* NaIr2B2 (001) surface [I4/mmm, tetragonal], same orientation, cut at a different position: DFT (r2SCAN) surface energy 0.7 J m⁻²